Simulation summary

A15 Ti3Pd, (310) slab
functional: r²SCAN
surface energy γ: 2.14 J m-2

Sr2H3I in P-3m1, No. 164
functional: r²SCAN
heat of formation: -1.01 eV/atom

Ba3SeO6 in R-3, No. 148, (10-14) slab
functional: r2SCAN+rVV10
surface energy γ: 0.89 J m-2

CdPd3O4 in Pm-3n, No. 223
functional: r²SCAN
ρ: 8.62 g/cm^3
energy above the convex hull of competing phases: 0 meV/atom
cohesion energy: 3.83 eV/atom
DOS(E_F): 0.14 per eV per atom

Tb2SnTe in R-3m, No. 166
functional: HSE06
ρ: 7.76 g/cm^3
energy above the convex hull of competing phases: 15 meV/atom

Pr15YI16O80 in C2, No. 5
functional: r²SCAN
remark: 4f levels left out
calculated band gap: 1.95 eV

HfTiRe in Imma, No. 74, (121) slab
functional: r²SCAN
r²SCAN ΔE_ads(F): -3.16 eV

Sc32IrSb31 in Im-3m
functional: r²SCAN
heat of formation: -0.66 eV/atom

CaPtSi2 in Cmcm
functional: r²SCAN
E_surf for the lowest-energy termination of the most easily formed face: 1.03 J m-2

samarium arsenate in I41/a, No. 88
functional: HSE06
remark: 4f levels left out
calculated minimum direct band gap: 6.17 eV

Ti6Rh7Ga16 in Fm-3m, No. 225
functional: r²SCAN
heat of formation: -0.60 eV/atom

Pt3Rh2Se10 in C2/m, No. 12
functional: r2SCAN+rVV10
ρ: 8.74 g/cm^3
energy above the convex hull of competing phases: 11 meV/atom
cohesion energy: 4.27 eV/atom
DOS(E_F): 0.23 per eV per atom

Na2PtS2 in Cmc21, No. 36
functional: HSE06+D3
magnetization M: 0.00 μ_B/atom

NbAuAl2 in P4/mmm, No. 123
functional: r²SCAN
cell volume per atom: 16.3 A^3/atom

orthorhombic distrontium germanide
functional: HSE06
heat of formation: -0.58 eV/atom

Zr3O4Te2 in I4/mmm, No. 139
functional: r²SCAN
ρ: 6.29 g/cm^3
energy above the convex hull of competing phases: 44 meV/atom
cohesion energy: 6.46 eV/atom

Ti3Mo3B4 in Amm2, (122) surface
functional: the study of adsorption in HSE06 (starting from r2SCAN's structures)
adsorption energy E_ads of CO calculated with the HSE06 hybrid functional: -2.304 eV

Mg3ZnS4 in Pm-3m
functional: r²SCAN
cell volume per atom: 17.3 A^3/atom

CdZn11Ti24O60 in Imm2
functional: r²SCAN
heat of formation: -2.79 eV/atom

Pb6SnO8 in F-43m, No. 216
functional: derived from a search for surface states (r2SCAN)
semi-local surface gap normalised to the bulk value, E_g,surf/E_g,bulk: 90 %

strontium hexafluorosilicate in Fm-3m, No. 225
functional: r2SCAN+rVV10
heat of formation: -3.79 eV/atom

Mn4GaAl in P-1
functional: r²SCAN
bulk elastic modulus: 84 GPa

TaRu7 in P-6m2, No. 187, H at an interstitial site
functional: r²SCAN
binding energy of a single interstitial H atom: 0.03 eV
effective volume of one added hydrogen atom: 2.0 Å^3
change in total magnetic moment of the cell on adding one H atom: 0.00 μB

MnRu5Al4 in P4/mmm, No. 123
functional: r²SCAN
calculated band gap: 0.00 eV

Mn2Fe(PO4)3 in Pm, No. 6
functional: r2SCAN+U
heat of formation: -2.28 eV/atom

nickel tungstate in P2/c, No. 13, (110) slab
functional: r2SCAN+U
surface energy γ: 1.00 J m-2

LaCuGa3 in I4mm, No. 107
functional: r²SCAN
heat of formation: -0.61 eV/atom

ZnTi4N3 in P63/mmc, No. 194
functional: LDA
bulk elastic modulus: 216 GPa

Pt2CuAl in P4/mmm, No. 123
functional: r²SCAN
spin polarization of the current (negative for minority spin): 0.00 %
lowest plasma frequency ω_p along any direction: 3.79 eV
free-carrier plasma frequency along the direction where it is highest: 5.18 eV
resistivity scaling figure of merit ρ_0 × λ: 20.5 10⁻¹⁶ Ω m²
ρλ along the best axis: 15.5 10⁻¹⁶ Ω m²
ρλ figure of merit along the least favorable axis: 24.5 10⁻¹⁶ Ω m²

Co2Al in P4/mmm, No. 123
functional: r²SCAN
cell volume per atom: 11.4 A^3/atom

TaWB in Cmcm, No. 63, (041) slab
functional: r²SCAN
work function φ: 5.06 eV

GeMo4S8 in F-43m, No. 216, neutral Mo vacancy
functional: r2SCAN+rVV10
ΔM_tot per vacancy: 0.00 μB